DFT results

At the DD-PBE0 level, a neutral Bi vacancy (V_Bi) in bismuth nitride BiN9 (P-1, triclinic) (40 atoms/cell) shows a theoretical widest gap near the Fermi level of 2.197 eV, a theoretical gap between filled and empty levels of 1.183 eV, a net spin moment of the cell of 3 μB and a largest spin moment on one atom of 0.241 μB.
According to HSE06, intermetallic TiV6Mo5(010) surface (Cmmm, orthorhombic) (12.9 Å thick film) has a density of states within about 0.2 eV of the Fermi level of 0.823 states/eV per atom.
At the rVV10 level, a neutral S antisite on the Se site (S_Se) in MgPbSSe (P-6m2, hexagonal) (supercell size: 32 atoms, reference: pure elements) shows a formation energy of -0.46 eV.
According to HSE06, a neutral Ag antisite on the Se site (Ag_Se) in Ag3AsSe4 (P-43m, cubic) (32 atoms/cell) has a density of states within about 0.4 eV of the Fermi level of 0.127 states/eV per atom.
At the HSE06 level, intermetallic InAl8(100) surface (I4/mmm, tetragonal) (8.8 Å thick film) shows a density of states within about 0.2 eV of the Fermi level of 0.323 states/eV per atom.
At the PBEsol level, a neutral Mo vacancy (V_Mo) (site 5 of 7) in intermetallic W2Mo13 (P-1, triclinic) (30 atoms/cell) shows a density of states within about 0.4 eV of the Fermi level of 0.648 states/eV per atom.
At the HSE06 level, Ge substituting for Sb (site 2 of 3) in Al4B2As3Sb3 (Cm) (1 in 9) shows a theoretical widest gap near the Fermi level of 0.458 eV and a theoretical gap between filled and empty levels of 0.000 eV.
According to SOGGA, the (0001) facet of iron rhodium silicide FeRh4Si2 (R-3m, rhombohedral) (13.3 Å thick film) has a density of states within about 0.2 eV of the Fermi level of 0.675 states/eV per atom, a spin polarisation near the Fermi level of -32.16 % and a largest spin moment on one atom of 3.061 μB.
According to HSE06, the (001) surface of RbClF (I4/mmm) (9.2 Å film) has a mean distance to the nearest neighbour of 2.445 Å, a distance between the film's outermost nuclei of 6.940 Å and a shortest distance between two atoms of 2.033 Å.
According to PBEsol, intermetallic MnPt4Co4 (I4/mmm, tetragonal) has a volume of 12.9 Å³/atom.
At the vdW-DF-cx level, Sc4AsSe4(110) surface (I4/m, tetragonal) (18.0 Å thick film) shows a density of states within about 0.2 eV of the Fermi level of 0.335 states/eV per atom.
According to MS1, intermetallic Ni2CuIn (I4/mmm, tetragonal) (remark: doubtful: it includes the strain energy of another functional's geometry) has a formation energy of -0.05 eV/atom.